Calculated properties

Formula  Symmetry  System  Functional  Specific surface energy [J/m²]
Zn3SSeTe (010)  Cm  thickness t = 8.2 Å  PBE  0.26